Calculated properties

N on O's site in amorphous InGaZnO4, charge 0, with N bonded to Zn at 1.89 Å, Zn at 1.92 Å, In at 2.09 Å / DFT-r2SCAN (remark: a learned potential made the glass) / Bader charge on that N atom: -1.10 e